| Formula | Case | Functional | Remark | Mean Z*aa(W) [e] | Mean Born charge of tungsten in the b direction [e] | Mean cc component of the Born effective charge tensor of W [e] | Mean Z*aa(O) [e] | Mean Born charge of oxygen in the b direction [e] | Mean cc component of the Born effective charge tensor of O [e] |
|---|---|---|---|---|---|---|---|---|---|
| perovskite SrTiO3 with 1 W for Ti and 1 Sr vacancy in 4 formula units | lowest arrangement found, stress-free, space group P1, pseudocubic axes a ≤ b ≤ c | PBEsol on r²SCAN+rVV10 geometries | not checked against measurements | 9.05 | 9.03 | 8.85 | -3.19 | -3.17 | -3.07 |